Computed values

C (space group Fd-3m), S on C's site next to interstitial H, charge -1, Cs symmetry, local vibrational mode: the highest of 3, mainly a stretch of S-H by r²SCAN → deuterium isotopic shift Δν in the harmonic approximation (D substituted for the defect H) -886.7 cm-1, ratio of harmonic wavenumbers before and after replacing the H atom in the defect with deuterium 1.398, isotopic shift of the harmonic frequency on replacing ³²S with ³⁴S at one site 1.28 Å from the H atom of the defect -1.9 cm-1
wurtzite zinc monoxide (space group P6_3mc, No. 186), Na_Zn–S_O, charge +3, C1 but nearly Cs symmetry, local vibrational mode: the 4th highest of 6 found about its light atoms, mostly of atoms other than the defect's S, in a phonon gap by r²SCAN (remark: its lab check passed, but had no case like this; further local modes may be missing) → ¹⁶O → ¹⁸O isotope shift of the harmonic frequency for a nearby O atom -8.9 cm-1
cubic yttrium sesquioxide (space group Ia-3, No. 206), F_O–H_i, charge 0, C1 symmetry, local vibrational mode: the 2nd highest of 3 by r²SCAN → deuterium isotopic shift Δν in the harmonic approximation (D substituted for the defect H) -314.3 cm-1, ratio of harmonic wavenumbers before and after replacing the H atom in the defect with deuterium 1.392
zinc-blende aluminium arsenide, point defect O_As, charge -1, Cs symmetry, local vibrational mode: the 3rd highest of 8, mostly of atoms other than the defect's O, in a phonon gap by r²SCAN (remark: its lab check passed, but had no case like this) → harmonic ¹⁶O → ¹⁸O isotope shift for the defect O atom -1.6 cm-1
hexagonal La2O3 (space group P-3m1), C on La's site, charge +1, at a 4-fold site of O, 4-fold site of O and a 4-fold site of O, C1 symmetry, local vibrational mode: the 5th highest of 6, mostly of atoms other than the defect's C by r²SCAN (remark: its lab check passed, but had no case like this; the structure may be metastable in r2SCAN) → harmonic vibrational frequency shift on substituting ¹³C for the defect's ¹²C -1.9 cm-1
zinc-blende indium monophosphide (space group F-43m, No. 216), Mg_In–P_In, charge -1, C1 symmetry, local vibrational mode: the 3rd highest of 14 found about its light atoms by r²SCAN (remark: further local modes may be missing) → change in harmonic vibrational wavenumber when magnesium-26 replaces magnesium-24 in the defect center -6.0 cm-1
wurtzite GaN (space group P63mc), As on N's site next to interstitial Be, charge +2, Cs symmetry, local vibrational mode: the 6th highest of 7, in a phonon gap by r²SCAN (remark: its lab check passed, but had no case like this) → ν_harm(¹⁵N) − ν_harm(¹⁴N) for substitution of one N at a distance of 1.71 Å from the defect Be -5.1 cm-1
monoclinic zirconium(IV) oxide, Si_Zr–Si_Zr, charge +1, C1 symmetry, local vibrational mode: the 3rd highest of 3, mainly a stretch of O-Si by r²SCAN (remark: its lab check passed, but had no case like this) → harmonic frequency shift Δω of the defect with a ³⁰Si–³⁰Si pair relative to ²⁸Si–²⁸Si -3.5 cm-1, change in harmonic vibrational frequency on ¹⁸O labelling of one ¹⁶O lying 1.66 Å from the Si of the defect -28.5 cm-1
zinc-blende ZnS (space group F-43m), Ag on Zn's site next to interstitial H, charge 0, C3v symmetry, local vibrational mode: the 4th highest of 4, mostly of atoms other than the defect's H, in a phonon gap by r²SCAN (remark: its lab check passed, but had no case like this) → deuterium isotopic shift Δν in the harmonic approximation (D substituted for the defect H) -2.2 cm-1, ratio of harmonic wavenumbers before and after replacing the H atom in the defect with deuterium 1.010, isotopic shift of the harmonic frequency on replacing ³²S with ³⁴S at one site 1.37 Å from the H atom of the defect -4.4 cm-1
argutite (germanium(IV) oxide), V_Ge–H_i, charge -3, Cs symmetry, local vibrational mode: the 2nd highest of 2, a bend or wag of H across its bond to O by r²SCAN → deuterium isotopic shift Δν in the harmonic approximation (D substituted for the defect H) -280.2 cm-1, ratio of harmonic wavenumbers before and after replacing the H atom in the defect with deuterium 1.298, change in harmonic vibrational frequency on ¹⁸O labelling of one ¹⁶O lying 0.99 Å from the H of the defect -7.2 cm-1
2H-MoS2 (space group P63/mmc), O on S's site next to interstitial H, 2H polytype, at the measured lattice, charge 0, Cs symmetry, local vibrational mode: the 4th highest of 4 by r²SCAN (remark: may lie within the host's longitudinal optical band) → deuterium isotopic shift Δν in the harmonic approximation (D substituted for the defect H) -6.3 cm-1, ratio of harmonic wavenumbers before and after replacing the H atom in the defect with deuterium 1.013, harmonic ¹⁶O → ¹⁸O isotope shift for the defect O atom -14.6 cm-1
cubic gallium monoarsenide, B_Ga–Mg_Ga, charge -1, Cs symmetry, local vibrational mode: the 4th highest of 6 by r²SCAN → change in harmonic vibrational wavenumber when magnesium-26 replaces magnesium-24 in the defect center -9.6 cm-1